Q: What does DFT (PBEsol) give for a gold-on-magnesium substitution (Au(Mg)) in K2NiF4-type Rb2MgF4 (I4/mmm) (site fraction 1/5)?
A: The substitution energy is 8.95 eV.

Q: What does DFT (PBE) give for an antimony-on-silicon substitution (Sb(Si)) (next to 3 C) in GeSi3C3Sn (P3m1) (site fraction 1/12) (remark: doubtful: it includes the strain energy of another functional's geometry)?
A: The substitution energy is 2.29 eV.

Task: estimate the DFT (PBE) result for a gallium-on-aluminum substitution (Ga(Al)) (site 1 of 3) in ordered In0.5Al0.5N (P3m1) (site fraction 1/9).
Answer: substitution energy 1.66 eV

Q: What does r2SCAN meta-GGA give for an aluminum-on-silicon substitution (Al(Si)) (site 3 of 4) in CoNi3Si4 (Pm) (site fraction 1/16)?
A: The substitution energy is 0.10 eV.